First-principles data

Compound	Symmetry	Case	Functional	Bader charge of the Ag atom in charge state +2 [e]	Bader charge of the Ag atom in charge state +1 [e]	Bader charge of the Ag atom in charge state -1 [e]	Bader charge of the Ag atom in charge state -2 [e]
cubic Dy2O3	Ia-3	dysprosium-site silver, on the 8a site with 6 O neighbours at a mean 2.28 Å	DFT (r2SCAN)	1.47	1.31	0.93	0.59